Simulation summary

| Formula | Space group | Functional | Result |
|---|---|---|---|
| YScSi | I4/mmm | r²SCAN | volume 22.9 Å³ per atom |
| tetragonal Ni<sub>2</sub>Mg<sub>3</sub> | P4/mbm | r²SCAN | density 3.94 g/cm³; energy above the convex hull of competing phases 88 meV atom⁻¹; atomization energy per atom 2.93 eV/atom; N(E<sub>F</sub>) 0.61 per eV per atom |